DFT results

At the rev-vdW-DF2 level, the band of the bend of CH bonded to two C and Hf (the 2nd highest in wavenumber of 6 such; 2 modes per cell) at the reacting site after the step O-H* + HfCp2Cl2 → O-Hf(C5H5)2Cl* + HCl on α-cristobalite SiO2(101) surface with 4.9 single silanol groups per nm² (cell area 1.6 nm²) (remark: such values missed their lab check in r2SCAN+rVV10; the product may have lower forms) shows an intensity-weighted mean harmonic frequency of 1247 1/cm.